Relaxed structures from a DFT study of interstitial O near the interface of SiO2 on Si0.5Ge0.5(001) strained to Si

They can include metastable forms and reference structures, such as a clean host or a free molecule. Learned potentials proposed many of the starting structures, and made any amorphous part.

A periodic cell (Ge44H6O70Si89, charge +1, net moment 1 μB), relaxed in r2SCAN:
209
Lattice="10.8886 0 0 0 10.8886 0 0.5626 0.159 30.5215" pbc="T T T"
O 2.866 8.158 0.159
O 8.383 2.671 0.279
Si 4.373 4.13 0.645
Si 1.699 7.082 0.605
Si 3.939 9.318 0.638
Si 1.31 1.205 0.691
Si 9.136 9.081 0.744
Si 7.286 1.545 0.775
Si 7.495 7.331 0.761
Si 9.464 3.766 0.875
Si 2.794 5.387 1.893
Ge 5.621 8.216 1.949
Si 8.312 5.488 2.008
Ge 0.133 8.225 1.976
Si 2.813 10.877 2.012
Ge 5.71 2.79 2.058
Si 8.284 10.809 2.119
Ge 0.117 2.596 2.192
Ge 4.204 6.76 3.308
Ge 4.216 1.383 3.365
Si 1.527 4.069 3.4
Ge 9.711 6.786 3.434
Si 1.487 9.551 3.426
Si 7.013 4.153 3.468
Si 6.878 9.546 3.479
Ge 9.618 1.248 3.565
Si 2.874 8.173 4.749
Si 2.887 2.762 4.801
Ge 5.558 5.435 4.837
Si 8.306 8.191 4.801
Si 8.316 2.759 4.859
Ge 0.169 5.388 4.857
Ge 0.146 10.798 4.942
Ge 5.533 10.893 4.873
Ge 1.544 1.38 6.222
Ge 6.959 1.391 6.244
Si 4.195 4.087 6.232
Ge 1.565 6.812 6.209
Ge 6.97 6.826 6.218
Si 4.154 9.511 6.213
Si 9.659 4.065 6.253
Si 9.609 9.483 6.274
Si 2.872 5.427 7.647
Si 8.298 5.413 7.619
Ge 0.15 8.167 7.646
Ge 5.573 8.214 7.634
Si 2.84 10.855 7.63
Si 8.29 10.871 7.65
Ge 0.155 2.743 7.668
Ge 5.584 2.777 7.66
Ge 4.177 1.365 9.005
Si 1.545 4.085 9.043
Ge 9.645 6.77 9.022
Si 1.508 9.534 9.039
Si 6.944 9.553 9.043
Ge 9.632 1.357 9.063
Si 6.98 4.108 9.05
Ge 4.202 6.816 9.056
Si 2.885 2.752 10.444
Ge 11.032 5.391 10.447
Si 8.298 8.177 10.389
Ge 5.549 10.9 10.441
Si 8.304 2.773 10.467
Ge 5.602 5.43 10.476
Si 2.852 8.218 10.452
Ge 11.028 10.855 10.478
Ge 6.904 1.427 11.847
Ge 1.533 6.789 11.829
Si 9.595 9.491 11.803
Si 4.164 9.588 11.846
Ge 1.562 1.372 11.851
Si 4.214 4.081 11.857
Si 9.666 4.079 11.875
Ge 7.007 6.832 11.86
Si 8.219 10.839 13.137
Si 2.89 5.42 13.243
Ge 10.962 8.129 13.2
Ge 5.584 8.266 13.192
Ge 11.075 2.745 13.271
Si 8.347 5.434 13.277
Si 2.866 10.907 13.326
Ge 5.552 2.799 13.362
Ge 9.604 1.257 14.481
Si 1.458 9.458 14.544
Ge 4.249 6.859 14.581
Si 6.908 9.602 14.629
Si 1.586 4.096 14.669
Si 7.024 4.148 14.706
Ge 9.65 6.795 14.748
Ge 4.166 1.416 14.828
Si 8.384 2.672 15.939
Si 2.814 8.183 15.943
Si 10.936 10.739 15.853
Ge 5.782 5.693 16.047
Si 8.279 8.31 15.998
Ge 11.121 5.405 16.119
Si 3.019 3.01 16.242
Ge 5.622 10.918 16.183
O 1.079 0.922 16.539
Si 10.073 3.606 17.251
Si 3.985 9.611 17.344
Si 7.326 1.211 17.421
Si 4.242 4.616 17.372
Si 1.849 6.614 17.387
Si 9.436 9.784 17.364
Ge 6.909 7.226 17.574
Si 0.801 1.995 17.728
O 2.291 2.659 17.723
O 3.081 5.661 17.897
O 8.415 10.963 17.905
H 3.055 10.557 18.022
H 9.59 3.966 18.595
O 6.863 2.097 18.707
O 5.038 4.025 18.659
O 1.165 7.291 18.695
O 9.991 8.972 18.672
Si 5.344 8.538 18.864
O 11.227 1.156 19.029
Si 8.049 6.135 19.336
O 9.666 6.381 19.297
Si 6.356 3.47 19.411
Si 10.656 7.678 19.407
O 7.542 4.59 19.457
O 5.976 9.819 19.689
O 4.729 7.513 19.987
Si 10.976 1.191 20.631
O 7.532 7.02 20.651
O 5.911 3.11 20.904
O 11.009 8.101 20.923
O 9.392 1.17 21.016
O 0.765 2.554 21.133
O 4.709 0.755 21.247
Si 5.701 10.369 21.199
O 0.736 10.718 21.244
O 3.334 2.939 21.528
Si 4.63 7.618 21.61
Si 4.787 2.3 21.74
O 8.17 6.295 21.783
O 7.089 10.887 21.81
O 1.663 4.931 21.882
Si 10.941 9.394 21.898
O 3.107 7.238 22.013
O 5.026 9.141 22.024
Si 8.631 0.255 22.131
Si 1.848 3.313 22.053
O 9.378 9.712 22.181
O 5.594 6.584 22.392
Si 2.379 6.04 22.819
Si 7.007 6.077 22.955
O 5.28 2.426 23.28
O 6.99 4.506 23.339
O 0.782 9.086 23.299
O 8.735 0.984 23.564
O 1.556 2.792 23.552
O 3.523 5.221 23.628
O 1.354 6.627 23.919
Si 6.189 3.391 24.208
O 7.432 6.949 24.249
H 1.943 3.239 24.312
Si 0.615 7.961 24.446
O 9.948 7.625 24.669
Si 8.125 1.153 25.042
O 7.182 2.465 25.077
Si 3.91 5.071 25.177
O 5.254 4.195 25.253
Si 8.577 7.18 25.367
O 7.287 10.702 25.444
O 2.671 4.237 25.817
O 4.115 6.525 25.839
O 1.244 8.477 25.834
O 9.358 1.403 26.058
O 8.793 5.76 26.127
O 5.532 8.774 26.237
H 2.719 10.505 26.216
O 8.094 8.347 26.392
Si 6.963 9.509 26.494
O 0.764 2.664 26.699
Si 4.589 7.636 26.916
Si 2.103 9.356 26.888
Si 2.033 3.558 27.131
Si 10.174 2.196 27.193
O 3.273 8.385 27.498
O 9.376 3.557 27.596
Si 8.996 5.137 27.599
O 3.149 2.621 27.826
O 5.304 4.17 27.963
O 6.938 10.188 27.97
O 1.648 4.756 28.134
O 5.428 6.842 28.067
O 1.123 9.907 28.063
O 5.401 1.469 28.279
O 10.192 5.998 28.306
O 10.384 1.144 28.416
O 7.62 5.328 28.421
Si 4.58 2.834 28.534
Si 6.033 5.456 28.644
Si 6.171 0.248 29.018
Si 0.622 5.514 29.111
Si 11.05 10.709 29.081
O 9.927 9.697 29.689
O 1.439 6.726 29.802
O 5.104 10.231 29.842
H 7.753 7.267 29.854
O 7.257 0.927 29.998
O 4.403 3.131 30.126
H 2.404 2.26 30.189
O 10.995 4.452 30.205
O 5.744 5.392 30.249
O 0.973 0.254 30.414

A periodic cell (Ge44H6O70Si89), relaxed in r2SCAN:
209
Lattice="10.8886 0 0 0 10.8886 0 0.5626 0.159 30.5215" pbc="T T T"
O 2.881 8.169 0.17
O 8.412 2.68 0.275
Si 4.373 4.168 0.64
Si 1.713 7.094 0.61
Si 3.95 9.335 0.638
Si 1.318 1.213 0.699
Si 7.507 7.345 0.742
Si 9.14 9.108 0.723
Si 7.294 1.572 0.764
Si 9.504 3.769 0.859
Si 2.797 5.402 1.908
Ge 5.633 8.22 1.941
Ge 5.719 2.819 2.046
Si 8.335 5.496 1.981
Ge 0.136 8.243 1.964
Si 2.818 10.88 2.018
Si 8.281 10.823 2.109
Ge 0.126 2.596 2.206
Ge 4.215 6.768 3.313
Ge 4.229 1.396 3.354
Si 1.533 4.072 3.406
Ge 9.719 6.795 3.421
Si 1.492 9.552 3.429
Si 7.033 4.165 3.457
Si 6.885 9.55 3.473
Ge 9.619 1.247 3.567
Si 2.894 2.76 4.799
Ge 5.569 5.435 4.833
Si 2.877 8.172 4.752
Si 8.308 8.188 4.794
Si 8.318 2.76 4.857
Ge 0.166 5.39 4.853
Ge 0.146 10.794 4.943
Ge 5.534 10.894 4.864
Ge 1.549 1.375 6.22
Ge 6.96 1.385 6.241
Si 4.202 4.082 6.229
Ge 1.566 6.804 6.209
Ge 6.976 6.822 6.22
Si 4.158 9.511 6.212
Si 9.661 4.063 6.253
Si 9.61 9.474 6.273
Si 2.87 5.412 7.644
Si 8.298 5.403 7.622
Ge 0.144 8.151 7.646
Ge 5.572 8.207 7.635
Si 2.839 10.846 7.632
Si 8.286 10.857 7.648
Ge 0.156 2.733 7.666
Ge 5.58 2.762 7.658
Ge 4.175 1.352 9.013
Si 1.544 4.07 9.047
Si 6.979 4.086 9.046
Ge 9.64 6.758 9.033
Si 1.504 9.516 9.034
Si 6.942 9.54 9.05
Ge 9.631 1.34 9.058
Ge 4.201 6.8 9.051
Si 2.843 8.195 10.447
Si 8.287 8.159 10.405
Si 2.878 2.732 10.456
Si 8.295 2.744 10.467
Ge 5.597 5.405 10.468
Ge 11.024 5.368 10.453
Ge 11.019 10.828 10.473
Ge 5.546 10.883 10.452
Ge 1.546 1.339 11.848
Ge 1.527 6.767 11.831
Si 9.592 9.473 11.815
Si 4.154 9.56 11.841
Ge 6.906 1.4 11.866
Si 4.219 4.061 11.861
Si 9.65 4.051 11.874
Ge 6.991 6.797 11.865
Si 2.892 5.399 13.242
Ge 10.95 8.096 13.209
Ge 5.556 8.222 13.196
Si 8.214 10.805 13.17
Ge 11.045 2.702 13.266
Si 8.326 5.395 13.288
Si 2.851 10.869 13.323
Ge 5.558 2.783 13.378
Ge 9.578 1.246 14.523
Si 1.576 4.053 14.627
Ge 4.219 6.841 14.616
Si 1.446 9.424 14.552
Si 6.898 9.526 14.632
Ge 9.628 6.757 14.749
Ge 4.162 1.375 14.805
Si 7.003 4.142 14.756
Si 10.917 10.695 15.862
Si 8.36 2.658 16.007
Si 2.775 8.155 15.994
Si 8.238 8.221 16.043
Ge 11.118 5.352 16.073
Ge 5.777 5.72 16.1
Ge 5.6 10.847 16.149
Si 3.014 2.979 16.194
O 1.085 0.845 16.554
Si 10.106 3.577 17.263
Si 4.21 4.586 17.343
Si 7.285 1.115 17.405
Si 1.789 6.55 17.405
Si 3.974 9.587 17.371
Si 9.418 9.711 17.358
Si 0.822 1.954 17.714
O 2.312 2.615 17.677
Ge 6.911 7.183 17.709
O 3.038 5.607 17.892
O 8.397 10.894 17.88
H 3.058 10.57 18.012
O 4.985 3.906 18.586
H 9.807 4.003 18.639
O 6.718 1.909 18.695
O 1.032 7.127 18.709
O 9.963 8.905 18.661
Si 5.359 8.574 18.925
O 0.357 1.162 19.037
O 7.598 4.372 19.03
Si 6.344 3.374 19.293
Si 7.929 5.922 19.512
O 9.503 6.393 19.469
Si 10.572 7.62 19.467
O 5.981 9.901 19.678
O 4.78 7.586 20.078
Si 11.007 1.255 20.645
O 5.986 3.191 20.833
O 7.225 6.075 20.912
O 11.06 8.155 20.901
O 9.42 1.281 21.018
O 0.828 2.626 21.084
O 4.706 0.91 21.177
Si 5.68 10.513 21.171
O 0.737 10.778 21.27
O 3.388 3.114 21.437
Si 4.826 2.449 21.685
Si 4.673 7.755 21.715
O 7.079 0.145 21.765
O 1.676 5.039 21.856
Si 10.913 9.437 21.878
Si 1.899 3.424 21.996
O 4.949 9.34 22.008
O 9.339 9.769 22.049
Si 8.633 0.329 22.091
O 3.136 7.349 22.062
O 8.752 6.733 22.424
O 5.69 6.899 22.578
Si 7.232 6.259 22.736
Si 2.388 6.134 22.821
O 5.307 2.588 23.218
O 7.044 4.649 23.164
O 0.704 9.147 23.304
O 1.646 2.859 23.488
O 8.783 0.968 23.561
O 3.525 5.288 23.611
O 1.348 6.697 23.919
Si 6.286 3.579 24.076
H 2.065 3.287 24.241
O 7.379 6.948 24.34
Si 0.6 8.022 24.458
O 9.969 7.708 24.81
O 7.248 2.588 24.94
Si 8.124 1.237 25.003
Si 3.982 5.139 25.14
O 5.365 4.335 25.187
Si 8.547 7.223 25.378
O 7.26 10.813 25.457
O 2.782 4.243 25.804
O 4.097 6.584 25.844
O 1.327 8.571 25.793
O 9.341 1.482 26.05
O 8.824 5.829 26.198
O 5.52 8.856 26.229
H 2.77 10.595 26.29
O 8.082 8.419 26.415
Si 6.961 9.579 26.473
O 0.775 2.719 26.642
Si 4.605 7.694 26.897
Si 2.144 9.414 26.892
Si 2.044 3.612 27.081
Si 10.193 2.253 27.166
O 3.299 8.436 27.521
O 9.42 3.607 27.634
Si 8.993 5.178 27.64
O 3.099 2.67 27.87
O 5.257 4.216 27.957
O 1.606 4.831 28.046
O 5.453 6.89 28.046
O 6.924 10.244 27.965
O 1.136 9.922 28.073
O 5.367 1.51 28.287
O 10.424 1.186 28.383
O 10.146 6.033 28.436
Si 4.549 2.877 28.536
O 7.6 5.308 28.453
Si 6.015 5.492 28.627
Si 6.156 0.293 29.009
Si 0.63 5.525 29.113
Si 11.061 10.747 29.06
O 9.925 9.747 29.679
O 1.47 6.719 29.814
H 7.751 7.282 29.84
O 5.106 10.271 29.857
O 7.244 0.975 29.992
O 4.401 3.164 30.136
H 2.434 2.278 30.222
O 11.085 4.42 30.213
O 5.707 5.444 30.238
O 0.97 0.285 30.411

A periodic cell (Ge44H6O70Si89, charge -1, net moment 1 μB), relaxed in r2SCAN:
209
Lattice="10.8886 0 0 0 10.8886 0 0.5626 0.159 30.5215" pbc="T T T"
O 2.838 8.176 0.156
O 8.35 2.696 0.282
Si 1.66 7.112 0.6
Si 3.922 9.339 0.61
Si 1.306 1.235 0.696
Si 4.399 4.17 0.709
Si 7.498 7.366 0.747
Si 9.121 9.136 0.742
Si 7.248 1.582 0.804
Si 9.436 3.806 0.832
Si 2.788 5.434 1.891
Ge 5.613 8.244 1.925
Si 8.305 5.517 1.996
Ge 0.118 8.262 1.977
Si 2.804 10.887 2.005
Ge 5.704 2.813 2.117
Si 8.264 10.844 2.124
Ge 0.098 2.644 2.159
Ge 4.204 6.793 3.313
Ge 4.205 1.381 3.382
Si 1.528 4.087 3.389
Ge 9.707 6.801 3.43
Si 1.485 9.569 3.437
Si 7.022 4.186 3.493
Si 6.871 9.556 3.478
Ge 9.618 1.282 3.556
Si 2.872 8.19 4.749
Si 2.876 2.768 4.792
Ge 0.165 5.395 4.846
Ge 5.548 5.454 4.839
Si 8.297 8.196 4.791
Si 8.321 2.775 4.86
Ge 0.137 10.822 4.93
Ge 5.526 10.888 4.877
Ge 1.544 1.385 6.229
Ge 6.962 1.391 6.241
Si 4.191 4.085 6.231
Ge 1.567 6.812 6.207
Ge 6.972 6.831 6.227
Si 4.153 9.509 6.23
Si 9.665 4.069 6.262
Si 9.607 9.486 6.265
Ge 5.58 2.767 7.646
Si 2.865 5.417 7.637
Si 8.296 5.407 7.616
Ge 0.144 8.163 7.629
Ge 5.575 8.21 7.64
Si 2.835 10.853 7.628
Si 8.285 10.86 7.638
Ge 0.157 2.74 7.668
Ge 4.183 1.35 9.012
Si 6.983 4.083 9.046
Ge 9.649 6.76 9.025
Si 1.507 9.516 9.035
Ge 9.634 1.336 9.058
Si 1.55 4.072 9.052
Ge 4.206 6.793 9.053
Si 6.952 9.541 9.053
Si 2.888 2.731 10.442
Ge 11.03 5.37 10.443
Si 2.852 8.194 10.434
Si 8.302 8.157 10.392
Ge 5.554 10.881 10.443
Si 8.302 2.739 10.456
Ge 5.603 5.396 10.461
Ge 11.022 10.824 10.467
Ge 1.562 1.334 11.842
Ge 1.543 6.763 11.826
Si 4.17 9.55 11.837
Si 9.603 9.463 11.815
Ge 6.923 1.386 11.866
Si 4.229 4.048 11.862
Si 9.662 4.044 11.864
Ge 7.009 6.788 11.854
Ge 11.062 2.7 13.245
Si 2.909 5.393 13.232
Ge 10.969 8.091 13.199
Ge 5.58 8.213 13.174
Si 8.229 10.79 13.168
Si 8.341 5.382 13.27
Si 2.866 10.858 13.305
Ge 5.568 2.763 13.367
Ge 9.613 1.226 14.51
Si 1.472 9.412 14.547
Si 1.592 4.045 14.618
Ge 4.264 6.822 14.604
Si 6.913 9.504 14.635
Si 7.027 4.114 14.734
Ge 9.654 6.738 14.733
Ge 4.181 1.346 14.806
Si 10.948 10.682 15.853
Si 8.371 2.625 15.979
Si 2.815 8.137 15.966
Si 8.267 8.195 16.026
Ge 11.136 5.341 16.069
Ge 5.81 5.678 16.086
Si 3.03 2.961 16.167
Ge 5.611 10.816 16.16
O 1.109 0.802 16.604
Si 10.112 3.552 17.229
Si 4.236 4.552 17.318
Si 9.442 9.691 17.327
Si 7.308 1.087 17.393
Si 1.839 6.533 17.369
Si 4.004 9.53 17.395
Si 0.84 1.956 17.71
O 2.325 2.623 17.664
Ge 6.956 7.137 17.706
O 3.079 5.587 17.88
O 8.424 10.868 17.878
H 3.093 10.494 18.073
O 4.998 3.871 18.581
H 9.77 3.944 18.606
O 10.002 8.885 18.637
O 6.751 1.873 18.704
O 1.126 7.15 18.691
Si 5.408 8.498 18.921
O 0.392 1.227 19.075
O 7.577 4.341 19.153
Si 6.325 3.312 19.311
O 9.606 6.334 19.381
Si 10.637 7.599 19.405
Si 8.027 5.887 19.476
O 6.02 9.814 19.71
O 4.913 7.469 20.102
Si 10.987 1.233 20.665
O 5.914 3.098 20.842
O 11.035 8.081 20.89
O 9.393 1.205 21.002
O 7.641 6.069 21.026
O 4.681 0.783 21.18
O 0.751 2.585 21.237
Si 5.704 10.422 21.193
O 0.721 10.727 21.228
O 3.331 2.992 21.44
Si 4.768 2.324 21.69
Si 4.733 7.657 21.719
Si 10.914 9.388 21.844
O 7.075 10.986 21.802
O 1.701 4.97 21.989
O 3.205 7.243 22.05
O 5.024 9.221 22.046
O 9.33 9.684 22.023
Si 8.638 0.26 22.105
Si 1.889 3.345 22.096
Si 7.16 5.938 22.569
O 5.755 6.753 22.58
Si 2.462 6.08 22.9
O 6.941 4.418 23.083
O 5.21 2.439 23.238
O 0.729 9.106 23.249
O 8.31 6.561 23.488
O 8.844 0.9 23.555
O 1.72 2.782 23.595
O 3.62 5.275 23.686
O 1.466 6.726 23.984
Si 6.223 3.377 24.103
H 2.127 3.232 24.344
Si 0.723 8.074 24.492
O 7.231 2.424 24.909
Si 8.181 1.106 25.025
Si 8.653 7.081 24.994
O 10.138 7.701 24.951
O 5.401 4.233 25.208
Si 4.053 5.115 25.232
O 7.541 8.162 25.328
O 7.407 10.679 25.488
O 1.493 8.768 25.708
O 2.814 4.254 25.853
O 4.256 6.542 25.935
O 9.422 1.49 25.993
O 8.712 5.763 25.977
O 5.537 8.871 26.527
Si 7.138 9.39 26.532
H 2.959 10.639 26.548
O 0.779 2.779 26.663
Si 2.211 9.455 26.979
Si 10.189 2.282 27.149
Si 2.045 3.651 27.138
Si 4.621 7.681 27.056
O 8.35 8.609 27.35
O 9.367 3.635 27.526
Si 8.96 5.219 27.472
O 3.222 8.329 27.588
O 3.074 2.703 27.932
O 6.937 10.415 27.909
O 5.252 4.227 28.01
O 1.631 4.885 28.084
O 1.093 9.933 28.064
O 10.164 6.069 28.19
O 5.308 1.542 28.347
O 7.602 5.375 28.334
O 5.36 6.866 28.261
O 10.413 1.23 28.379
Si 4.523 2.904 28.607
Si 6.044 5.479 28.695
Si 6.132 0.304 28.998
Si 0.555 5.589 29.05
Si 11.03 10.775 29.058
O 9.902 9.795 29.705
O 1.351 6.773 29.821
H 7.781 7.287 29.838
O 5.072 10.239 29.813
O 7.146 0.987 30.07
O 10.908 4.498 30.117
H 2.425 2.299 30.222
O 4.364 3.209 30.197
O 5.876 5.346 30.318
O 0.972 0.31 30.389

A periodic cell (Ge44H6O70Si89), relaxed in r2SCAN:
209
Lattice="10.8886 0 0 0 10.8886 0 0.5626 0.159 30.5215" pbc="T T T"
O 2.83 8.185 0.163
O 8.344 2.701 0.29
Si 1.656 7.113 0.58
Si 3.922 9.345 0.59
Si 1.3 1.232 0.667
Si 4.4 4.163 0.683
Si 7.489 7.363 0.72
Si 9.112 9.136 0.713
Si 7.247 1.581 0.792
Si 9.436 3.813 0.817
Si 2.793 5.436 1.887
Ge 5.612 8.244 1.914
Si 8.297 5.523 1.99
Ge 0.107 8.264 1.968
Si 2.802 10.895 1.994
Ge 0.107 2.647 2.146
Ge 5.695 2.808 2.114
Si 8.273 10.842 2.125
Ge 4.204 6.798 3.299
Ge 4.201 1.381 3.375
Si 1.527 4.09 3.377
Ge 9.702 6.805 3.42
Si 1.483 9.57 3.413
Ge 9.625 1.291 3.539
Si 7.017 4.185 3.475
Si 6.87 9.555 3.465
Si 2.871 2.77 4.795
Ge 0.164 5.399 4.841
Ge 5.549 5.461 4.837
Si 2.869 8.192 4.751
Si 8.294 8.197 4.795
Si 8.318 2.778 4.861
Ge 0.139 10.822 4.926
Ge 5.526 10.889 4.873
Ge 1.543 1.382 6.224
Ge 6.961 1.388 6.234
Si 4.192 4.089 6.221
Ge 1.565 6.811 6.2
Ge 6.971 6.83 6.226
Si 4.154 9.511 6.223
Si 9.667 4.073 6.254
Si 9.607 9.49 6.258
Ge 5.579 2.768 7.649
Si 2.867 5.419 7.643
Si 8.3 5.409 7.625
Ge 0.145 8.164 7.633
Ge 5.571 8.208 7.646
Si 2.839 10.854 7.636
Si 8.286 10.863 7.645
Ge 0.154 2.739 7.672
Ge 4.185 1.354 9.013
Si 1.55 4.071 9.049
Si 6.984 4.082 9.045
Ge 9.65 6.764 9.027
Si 1.509 9.516 9.035
Ge 9.634 1.338 9.061
Ge 4.205 6.794 9.057
Si 6.951 9.54 9.051
Si 2.85 8.193 10.447
Si 8.3 8.157 10.403
Si 2.887 2.732 10.454
Si 8.3 2.739 10.468
Ge 5.605 5.397 10.47
Ge 11.033 5.372 10.451
Ge 11.024 10.826 10.475
Ge 5.556 10.883 10.451
Ge 1.563 1.333 11.848
Ge 1.545 6.76 11.835
Si 9.604 9.463 11.82
Si 4.171 9.551 11.841
Ge 6.922 1.386 11.873
Si 4.231 4.048 11.867
Si 9.663 4.045 11.868
Ge 7.01 6.787 11.862
Si 2.913 5.392 13.245
Ge 10.969 8.09 13.21
Ge 5.579 8.213 13.187
Si 8.23 10.79 13.178
Ge 11.062 2.699 13.257
Si 8.344 5.383 13.282
Si 2.868 10.859 13.316
Ge 5.568 2.763 13.38
Ge 9.611 1.227 14.518
Si 1.594 4.044 14.626
Ge 4.264 6.822 14.616
Si 1.474 9.411 14.554
Si 6.915 9.503 14.644
Si 7.028 4.115 14.745
Ge 9.655 6.738 14.745
Ge 4.181 1.345 14.816
Si 10.95 10.683 15.861
Si 8.373 2.626 15.991
Si 2.816 8.137 15.978
Si 8.268 8.195 16.039
Ge 11.138 5.34 16.08
Ge 5.813 5.681 16.099
Si 3.031 2.961 16.181
Ge 5.612 10.814 16.17
O 1.111 0.813 16.593
Si 10.114 3.553 17.24
Si 4.239 4.552 17.331
Si 9.446 9.691 17.34
Si 7.308 1.086 17.404
Si 1.84 6.534 17.383
Si 4.005 9.53 17.406
Si 0.84 1.953 17.718
O 2.325 2.621 17.672
Ge 6.959 7.137 17.719
O 3.081 5.588 17.884
O 8.426 10.868 17.88
H 3.092 10.499 18.072
O 5.002 3.87 18.587
H 9.775 3.95 18.616
O 10.005 8.882 18.643
O 6.749 1.871 18.708
O 1.126 7.151 18.699
Si 5.409 8.499 18.938
O 0.381 1.212 19.068
O 7.582 4.337 19.145
Si 6.33 3.311 19.322
O 9.607 6.334 19.386
Si 10.639 7.599 19.421
Si 8.031 5.879 19.486
O 6.018 9.819 19.711
O 4.915 7.467 20.11
Si 10.989 1.234 20.667
O 5.921 3.098 20.85
O 11.037 8.085 20.901
O 9.398 1.211 21.009
O 7.633 6.058 21.027
O 4.682 0.786 21.182
O 0.762 2.593 21.21
Si 5.706 10.426 21.201
O 0.727 10.731 21.228
O 3.337 3 21.436
Si 4.769 2.325 21.696
Si 4.736 7.657 21.732
O 7.08 10.992 21.798
Si 10.92 9.396 21.853
O 1.704 4.978 21.975
O 9.336 9.691 22.029
Si 8.641 0.266 22.112
Si 1.891 3.354 22.083
O 3.205 7.253 22.058
O 5.033 9.222 22.051
Si 7.163 5.931 22.577
O 5.758 6.749 22.587
Si 2.453 6.088 22.897
O 6.943 4.412 23.093
O 5.206 2.439 23.245
O 0.738 9.117 23.256
O 8.328 6.55 23.479
O 8.837 0.905 23.563
O 1.71 2.788 23.579
O 3.611 5.283 23.686
O 1.446 6.725 23.977
Si 6.22 3.374 24.112
H 2.124 3.23 24.328
Si 0.713 8.076 24.492
O 7.217 2.414 24.926
O 10.12 7.727 24.947
Si 8.173 1.098 25.034
Si 8.643 7.092 24.988
O 5.396 4.238 25.21
Si 4.05 5.122 25.228
O 7.483 8.155 25.245
O 7.417 10.666 25.502
O 1.489 8.751 25.716
O 2.812 4.257 25.85
O 4.25 6.544 25.942
O 9.415 1.493 26.001
O 8.703 5.768 25.965
O 5.532 8.877 26.54
Si 7.148 9.359 26.532
H 2.956 10.636 26.534
O 0.779 2.776 26.662
Si 2.21 9.453 26.972
Si 10.184 2.293 27.144
Si 2.048 3.645 27.127
Si 4.617 7.686 27.058
O 8.31 8.496 27.282
O 9.373 3.651 27.527
Si 8.958 5.236 27.459
O 3.219 8.334 27.599
O 3.081 2.695 27.919
O 6.966 10.397 27.919
O 5.262 4.223 28.008
O 1.64 4.872 28.091
O 1.097 9.944 28.063
O 10.168 6.079 28.179
O 5.324 1.541 28.339
O 7.608 5.381 28.338
O 5.346 6.865 28.271
O 10.41 1.247 28.388
Si 4.53 2.899 28.587
Si 6.048 5.483 28.683
Si 6.143 0.297 28.979
Si 0.556 5.591 29.03
Si 11.023 10.781 29.042
O 9.893 9.796 29.687
O 1.353 6.775 29.81
H 7.775 7.285 29.811
O 5.071 10.244 29.801
O 7.144 0.977 30.076
O 10.906 4.513 30.115
H 2.413 2.288 30.183
O 4.358 3.201 30.185
O 5.883 5.341 30.314
O 0.95 0.3 30.398
